Compound & Symmetry & Method & Intrinsic coercive field [MV/cm] \\
\hline
Y$_2$Bi$_2$O$_7$ & P2$_1$, No. 4 & a switching path (energies and Berry phases in r2SCAN) & 113.7 \\